DFT results

Crystal & Symmetry & Case & Theory & Result \\
\hline
CuAu-ordered GaAlAs2 & P-4m2 & -0.75% biaxial strain in the (100) plane & GFN1-xTB (tight binding) & E$_{strain}$ 0.923 meV/atom; mean in-plane stress σ$_{∥}$ (positive = tensile) -0.870 GPa \\
Au$_{2}$LaSrP$_{2}$ & P$\bar{3}$m1, no. 164 & under uniaxial strain of -3.6% in the [11$\bar{2}$0] direction, other dimensions fixed & PET-OMAD-S (machine-learned potential) & E$_{strain}$ 15.55 meV/atom; uniaxial stress (tension positive) -6.530 GPa \\
AgNi2VS4 & P-42m & +2.4% uniaxial strain along [110], other dimensions held & MACE-MPA-0 (machine-learned potential) & E$_{strain}$ 2.204 meV/atom; uniaxial stress (tension positive) 1.437 GPa \\
stannite CdCu$_{2}$SiTe$_{4}$ & - & under biaxial strain of +0.5% in the (001) plane & DFT (PBEsol) & E$_{strain}$ 0.271 meV/atom; mean in-plane stress σ$_{∥}$ (positive = tensile) 0.318 GPa \\